With r2SCAN-D4//ωB97X-D3(BJ), we obtain for dissociative electron attachment to gas-phase Te(OH)<sub>2</sub> producing Te(OH)⁻ and OH (remark: not checked against measurements) a 0 K thermochemical limit for the reaction of 1.05 eV.